When N diffusion along the coincidence interface of Ru(0001) with N-terminated wurtzite AlN(000-1) (matched at 4:3 surface cells, rotated by 30°, AlN strained by 0.5% and 0.5%) is calculated with GGA-PBEsol (remark: the same calculation in r2SCAN missed its lab check; an idealized interface), the migration activation energy Em of the N interstitial along [2-1-10] is 1.35 eV and the migration activation energy Em of the N interstitial along [01-10] is 1.35 eV.
We ran rev-vdW-DF2 on Si2H6* dissociation to SiH3SiH2* and H* on the Ni/Si-terminated NiSi(111) surface at a preadsorbed Cl coverage of 6.9 nm⁻² (1.16 nm² cell) (remark: this method missed its lab check on clean surfaces' barriers; the surface itself rearranges) and found that its barrier height from the adsorbed reactant to the transition state is 0.22 eV.
When an As vacancy adjacent to Sn incorporated on the Ga sublattice in zinc-blende GaAs (net spin 1 μB at charge +1 and 0 μB at charge 0, in a metastable form at charge +1) is calculated with DD-r²SCAN (remark: one charge is never the lowest (negative U)), the ΔQ in the one-dimensional configuration coordinate diagram (+1/0) is 10.68 amu^½ Å and the ΔR_max between charge states +1 and 0 is 0.91 Å.
We ran r²SCAN on substitutional Cl on the S site at the S-core 30° Shockley partial in ZnS (zinc sulfide) in F-43m (Burgers vector 1/6⟨112⟩, line along ⟨110⟩, glide plane (111), core structure: glide set, unreconstructed, one defect per 15.2 Å of line) (remark: this method missed its lab check in Si; includes the potential of a charged line, which depends on the cell) and found that its defect–dislocation binding energy for q = +1, positive for attraction is 1.40 eV.
When an O atom (bonded to 3 In; to 2 In and 1 Ga without the defect; 1.81 Å from the defect) at interstitial H (charge -1; as a hydroxyl; nearest metals In at 2.4 Å, In at 2.5 Å, In at 2.5 Å, In at 2.6 Å and Ga at 3.0 Å) in amorphous In-Ga oxide (In:Ga = 2:1) is calculated with HSE06 on r²SCAN geometries (remark: such values missed their lab check; a learned potential made the glass; metals trap two of the electrons, and in HSE06 such forms are almost never as stable as charge +1; includes a lasting rearrangement of the glass), the ¹⁷O QCC (C_Q) is 5.32 MHz.
We ran r²SCAN ΔSCF on r²SCAN+rVV10 geometries on a surface Hf atom (bonded to 5 O and F, and to Cl of the adsorbate; 3.3 Å below the adsorbate-free surface's top heavy atom) beside intact adsorbed AlMe2Cl on amorphous HfO2 bearing 6.7 fluorine atoms per square nanometer (coverage 0.84 per nm²) (remark: its lab check passed, but had no case like this; one small patch, and a learned potential made the glass; the surface is metastable, as it has a lower form; its calibration, in a metal, may not carry over; less sure for a transition metal in a compound) and found that its Hf 4f7/2 BE (vs. E_vac of the adsorbate-free surface, one-point calibration to experiment) is 22.71 eV.
We ran LC-ωPBE-D3(BJ)/SMD//B3LYP-D4 on the aqueous cleavage of the Si-N bond of Si(SiH3)2(NH2)-NHSiH3 (a cluster model of silicon-rich nitride) by water (3 further explicit waters, in pure water, associative path) (remark: this method missed its lab check) and found that its relative Gibbs energy of the post-reaction complex (25 °C, separated reactants as zero) is -24.7 kJ mol⁻¹.
We ran r²SCAN+rVV10 on the band of the N-H stretch of NH bonded to three Al (one mode per cell) at the reacting site before the step N-H* + N-Hf(NH2)3* → (N)2Hf(NH2)2* + NH3 (earlier: HfCl4 binds at N-H and loses Cl as HCl, then NH3 replaces the grafted group's Cl with NH2, releasing HCl (three times)) on (10-10) face of AlN whose topmost Al atoms each carry one NH2 and whose topmost N atoms each carry one H (0.9 nm² cell) and found that its harmonic frequency ω is 3407 cm^-1, its anharmonic frequency (Morse estimate) is 3247 cm^-1 and its harmonic band position after H → D exchange is 2487 cm^-1.